DFT results

Compound & Case & Functional & Remark & Intrinsic coercive field from the maximum slope of the switching path, forward [MV/cm] & Intrinsic coercive field for backward switching, from the steepest slope of the energy path [MV/cm] \\
\hline
ferroelectric orthorhombic (Pca2_1) HfO2 with 3.12% uncompensated oxygen vacancies (per O site) & biaxially strained (+2%) (001) film, Hf32O62 cell, single-domain reversal with the polar and non-polar spacer layers swapping roles & LDA & the same calculation in r2SCAN+rVV10 missed its lab check; real films switch at far lower fields & 32.7 & 36.3 \\